Simulation summary

According to WC, a slab model of the (101) surface of Ru2BaAs2 (about 8 Å thick (on the ordered crystal's own axes), with Bi for the outermost As) has a work function of 4.17 eV.

At the optB88-vdW level, Se substituting for Cl (6-fold site) in CsLiCl2 (P4/nmm) (1 in 16) shows a net spin magnetic moment per cell of 1.003 μB and a highest spin moment of any atom of 0.495 μB.

At the r2SCAN+SOC level, Zr3SiN (Cmcm) shows a density of states N(E) averaged over approximately E_F ± 0.4 eV of 0.448 states/eV per atom.

According to HSE06 hybrid DFT, a NbTa2(10-10) slab (P-3m1) (16.1 Å film) (remark: doubtful: it includes the strain energy of another functional's geometry) has a specific surface energy of 2.94 J m⁻².

At the LDA+U level, a neutral missing Ge atom (6-fold site) in ordered Zr0.5Ti0.5GeO4 (Cm) (36-atom cell) shows a net spin magnetic moment per cell of 4 μB and a highest spin moment of any atom of 1.012 μB.

According to HSE06 hybrid DFT, CsVSe2 (C2/c) has a calculated E_g of 0.91 eV.

At the DFT (PBEsol) level, Sr4Ir2NiPtGa8 (Cm) shows a formation energy of -0.57 eV/atom.

At the DFT-LDA level, the (010) surface of Al2Te3 (Cc) (6.3 Å film) shows an E_vac − E_VBM of 5.13 eV.